DFT results

HfSiO4 [I41/amd], As on O's site
functional: DD-RSH-CAM
remark: a further charge may be stable; this method missed its lab check
highest stable charge: 5 e
lowest stable charge: -1 e

alpha-SnO [P4/nmm, tetragonal], Mo interstitial (Mo_i)
functional: r2SCAN+rVV10 with HSE06 band edges
remark: a lower state may be missing; this method missed its lab check
highest stable charge: 1 e
lowest stable charge: 0.00 e

rhombohedral MoS2, Ni incorporated on the Mo sublattice (Ni_Mo)
functional: DD-RSH-CAM
remark: this method missed its lab check
highest stable charge: 0.00 e

ZnInGaO4 (zinc indium gallium oxide) [R3m, rhombohedral], Ta incorporated on the Zn sublattice (Ta_Zn)
functional: r2SCAN with HSE06 band edges
remark: a further charge may be stable
highest stable charge: 3 e
lowest stable charge: 2 e

CuAu-ordered GaAlAs2 [P-4m2, tetragonal], Ir incorporated on the Al sublattice (Ir_Al), chemically ordered alloy
functional: HSE
remark: a charge may not be stable
highest stable charge: 2 e

zincblende GaP, Cr interstitial (Cr_i)
functional: r2SCAN with HSE06 band edges
remark: a lower state may be missing; a charge may not be stable
highest stable charge: 2 e
lowest stable charge: -1 e

ZrO2 [Pca21], F on O's site, on the 4a site with 3 Zr + 1 O neighbours at a mean 2.23 Å
functional: HSE
remark: a further charge may be stable; this method missed its lab check
highest stable charge: 1 e
lowest stable charge: 0.00 e

Ge1 Si3 [P-4m2, tetragonal], W incorporated on the Ge sublattice (W_Ge), chemically ordered alloy
functional: r2SCAN with HSE06 band edges
remark: a charge may not be stable; this method missed its lab check
highest stable charge: 0.00 e
lowest stable charge: -1 e

cubic Y2O3 [Ia-3], Ce on Y's site, on the 8a site with 6 O neighbours at a mean 2.28 Å
functional: r2SCAN with HSE06 band edges
remark: not checked against measurements
highest stable charge: 1 e

monoclinic HfO2 [P21/c], As on Hf's site
functional: HSE
remark: this method missed its lab check
highest stable charge: 1 e
lowest stable charge: -1 e

Pb2ZrTiO6 [R3m], Si on O's site, on the 9b site with 1 Ti + 1 Zr neighbours at a mean 2.05 Å
functional: r2SCAN with HSE06 band edges
remark: a further charge may be stable
highest stable charge: 4 e
lowest stable charge: -2 e

LiNbO3-type LiTaO3, Y incorporated on the Li sublattice (Y_Li)
functional: r2SCAN with HSE06 band edges
remark: a further charge may be stable
highest stable charge: 2 e
lowest stable charge: 1 e

Dy2O3 [Ia-3], Sn on Dy's site, on the 8a site with 6 O neighbours at a mean 2.28 Å
functional: DD-RSH-CAM
remark: this method missed its lab check
highest stable charge: 1 e
lowest stable charge: -1 e

Al7BN8 [Cm], Zn on B's site, an ordered alloy
functional: r2SCAN with HSE06 band edges
remark: a further charge may be stable; this method missed its lab check
highest stable charge: 0.00 e
lowest stable charge: -1 e

trigonal Te, Na interstitial (Na_i)
functional: HSE
remark: a lower state may be missing; this method missed its lab check
highest stable charge: 1 e
lowest stable charge: 0.00 e

wurtzite CdS, Cr incorporated on the Cd sublattice (Cr_Cd)
functional: HSE
remark: a charge may not be stable; this method missed its lab check
highest stable charge: 2 e

2H-WSe2, Ge incorporated on the Se sublattice (Ge_Se)
functional: DD-RSH-CAM
highest stable charge: 0.00 e
lowest stable charge: -2 e

HfZrO4 (hafnium zirconium oxide) [Cmmm, orthorhombic], C incorporated on the O sublattice (C_O), Wyckoff 4g, CN = 1 (Hf) + 2 (Zr), ⟨d⟩ = 2.10 Å
functional: DD-RSH-CAM
remark: a further charge may be stable
highest stable charge: 4 e
lowest stable charge: -2 e

4H-SiC [P6_3mc, hexagonal], Y incorporated on the Si sublattice (Y_Si), Wyckoff 2a site, 4-fold coordinated by C, mean neighbour distance 1.88 Å
functional: r2SCAN with HSE06 band edges
remark: this method missed its lab check
highest stable charge: 1 e
lowest stable charge: -1 e

cubic CaF2, H interstitial (H_i)
functional: HSE
highest stable charge: 1 e
lowest stable charge: -1 e

As1 Ge1 Se1 [Pnna, orthorhombic], N interstitial (N_i)
functional: HSE
remark: a lower state may be missing; a charge may not be stable; a further charge may be stable; this method missed its lab check
highest stable charge: 1 e

α-Al2O3, Cl interstitial (Cl_i)
functional: r2SCAN with HSE06 band edges
remark: a lower state may be missing; a further charge may be stable
highest stable charge: 3 e

zincblende InAs [F-43m, cubic], Cl incorporated on the As sublattice (Cl_As)
functional: HSE
remark: this method missed its lab check
highest stable charge: 2 e
lowest stable charge: 0.00 e

β-MoSi2 [P6222], Bi on Si's site
functional: r2SCAN with HSE06 band edges
remark: a further charge may be stable; this method missed its lab check
highest stable charge: 1 e
lowest stable charge: 0.00 e

Zn_Sn defect in a free-standing 1T-SnSe2 monolayer
functional: HSE
remark: a charge is only barely stable
highest stable charge: 2 e
lowest stable charge: -2 e

zincblende ZnS [F-43m, cubic], As incorporated on the S sublattice (As_S)
functional: HSE
remark: a charge may not be stable; not checked against measurements
highest stable charge: 2 e

zincblende GaAs [F-43m, cubic], O interstitial (O_i)
functional: HSE
remark: a lower state may be missing; a further charge may be stable; a charge may not be stable; this method missed its lab check
highest stable charge: 0.00 e
lowest stable charge: -2 e

zincblende ZnSe [F-43m, cubic], Mo interstitial (Mo_i)
functional: r2SCAN with HSE06 band edges
remark: a lower state may be missing; a further charge may be stable
highest stable charge: 3 e
lowest stable charge: 0.00 e

In3AlAs4 (indium aluminum arsenide) [P-43m, cubic], Ti interstitial (Ti_i), chemically ordered alloy
functional: r2SCAN+rVV10 with HSE06 band edges
remark: a lower state may be missing; a charge may not be stable; a further charge may be stable
highest stable charge: 4 e

wurtzite GaN, H interstitial (H_i)
functional: HSE
highest stable charge: 1 e
lowest stable charge: -1 e

diamond-cubic Ge [Fd-3m], interstitial Fe
functional: r2SCAN with HSE06 band edges
remark: a lower state may be missing; a further charge may be stable; this method missed its lab check
highest stable charge: 1 e
lowest stable charge: 0.00 e

w-AlN, Mn incorporated on the Al sublattice (Mn_Al)
functional: DD-RSH-CAM
remark: this method missed its lab check
highest stable charge: 2 e
lowest stable charge: -1 e